Q: What does r2SCAN+rVV10 give for the W(110)/wz-Al0.67Sc0.33N(0001)/W(110) heterostructure under short-circuit conditions (8 cation planes thick, ordered alloy with zigzag chains of the rarer cation, bcc W strained to fit the film, abrupt single-domain model, with 1 N added for each outermost cation at its top interface) (remark: not checked against measurements; an electrode reconstructed; such voltages were far off in lab checks, mostly with the wrong sign)?
A: The built-in bias V_bi (TE minus BE electron barrier, D = 0) is 1.00 V.

Task: estimate the PBEsol on r2SCAN+rVV10 geometries result for a shorted capacitor of polar (Pca21) Hf0.5Zr0.5O2 (111) between Pt(111) electrodes (6 cation planes thick, ordered alloy, fcc Pt strained to fit the film, abrupt single-domain model, polarization counted from cubic fluorite, with 1/2 O added and 1/2 H added for each outermost cation at its top interface) (remark: not checked against measurements; an electrode reconstructed; such voltages were far off in lab checks, mostly with the wrong sign).
Answer: built-in bias V_bi (TE minus BE electron barrier, D = 0) 0.40 V

Q: What does r2SCAN+rVV10 give for a shorted capacitor of wurtzite AlN (0001) between Pt(111) electrodes (8 cation planes thick, fcc Pt strained to fit the film, abrupt single-domain model, with 1/3 N added for each outermost cation at its top interface) (remark: not checked against measurements; an electrode reconstructed; such voltages were far off in lab checks, mostly with the wrong sign)?
A: The built-in bias V_bi (TE minus BE electron barrier, D = 0) is -0.69 V.

Q: What does LDA on r2SCAN+rVV10 geometries give for a short-circuited RuO2(100)/Hf0.5Zr0.5O2(001)/RuO2(100) capacitor with a polar Pca2_1 film and O-terminated electrodes (8 cation planes thick, ordered alloy, rutile RuO2 strained to fit the film, abrupt single-domain model, polarization counted from cubic fluorite, with 1/2 O added for each outermost cation at its top interface) (remark: not checked against measurements; sensitive to spin; such voltages were far off in lab checks, mostly with the wrong sign)?
A: The built-in bias V_bi (TE minus BE electron barrier, D = 0) is 1.34 V.

Q: What does TASK on r2SCAN+rVV10 geometries give for a shorted capacitor of tetragonal (P4mm) BaTiO3 (001) between Pt(001) electrodes (17 cation planes thick, ending in BaO, fcc Pt strained to fit the film, abrupt single-domain model, with Sr in place of all the outermost cations at its top interface) (remark: not checked against measurements; such voltages were far off in lab checks, mostly with the wrong sign)?
A: The built-in bias V_bi (TE minus BE electron barrier, D = 0) is -0.19 V.

Task: estimate the RPBE on r2SCAN+rVV10 geometries result for an orthorhombic (Pca2_1) Hf0.5Zr0.5O2(001) ferroelectric capacitor with W(110) electrodes at zero bias (8 cation planes, ordered alloy, bcc W strained to fit the film, single-domain abrupt model, P vs cubic fluorite, top-interface electrode layer of Nb instead of W) (remark: not checked against measurements; such voltages were far off in lab checks, mostly with the wrong sign).
Answer: built-in bias V_bi (TE minus BE electron barrier, D = 0) -0.48 V

Task: estimate the PBEsol on r2SCAN+rVV10 geometries result for an orthorhombic (Pca2_1) HfO2(001) ferroelectric capacitor with W(110) electrodes at zero bias (8 cation planes thick, bcc W strained to fit the film, abrupt single-domain model, polarization counted from cubic fluorite, with 1 O added for each outermost cation at its top interface) (remark: not checked against measurements; such voltages were far off in lab checks, mostly with the wrong sign).
Answer: built-in bias V_bi (TE minus BE electron barrier, D = 0) -0.09 V

Task: estimate the PBEsol on r2SCAN+rVV10 geometries result for a shorted capacitor of polar (Pca21) Hf0.5Zr0.5O2 (001) between Mo(110) electrodes (8 cation planes thick, ordered alloy, bcc Mo strained to fit the film, abrupt single-domain model, polarization counted from cubic fluorite, with 1/6 O removed for each outermost cation at its top interface) (remark: not checked against measurements; such voltages were far off in lab checks, mostly with the wrong sign).
Answer: built-in bias V_bi (TE minus BE electron barrier, D = 0) 0.08 V

Q: What does r2SCAN+rVV10 give for a Pca2_1 Hf0.5Zr0.5O2(001) ferroelectric capacitor with RuAl(110) top and bottom electrodes in short circuit (8 cation planes thick, ordered alloy, CsCl-type RuAl strained to fit the film, abrupt single-domain model, polarization counted from cubic fluorite, with 1/2 O removed and 1/2 N added for each outermost cation at its top interface) (remark: not checked against measurements; such voltages were far off in lab checks, mostly with the wrong sign)?
A: The built-in bias V_bi (TE minus BE electron barrier, D = 0) is 0.01 V.

Q: What does r2SCAN+rVV10 give for a short-circuited TiN(111)/Hf0.5Zr0.5O2(001)/TiN(111) capacitor with a polar Pca2_1 film and N-terminated electrodes (8 cation planes thick, ordered alloy, rock-salt TiN strained to fit the film, abrupt single-domain model, polarization counted from cubic fluorite, with 1/2 O removed for each outermost cation at its top interface) (remark: not checked against measurements; an electrode reconstructed; such voltages were far off in lab checks, mostly with the wrong sign)?
A: The built-in bias V_bi (TE minus BE electron barrier, D = 0) is -0.72 V.

Q: What does r2SCAN+rVV10 give for a shorted capacitor of wurtzite Al0.67Sc0.33N (0001) between Pt(111) electrodes (8 cation planes thick, ordered alloy with zigzag chains of the rarer cation, fcc Pt strained to fit the film, abrupt single-domain model, with Ru in place of the metal of the electrode's first plane at its top interface) (remark: not checked against measurements; an electrode reconstructed; such voltages were far off in lab checks, mostly with the wrong sign)?
A: The built-in bias V_bi (TE minus BE electron barrier, D = 0) is -0.29 V.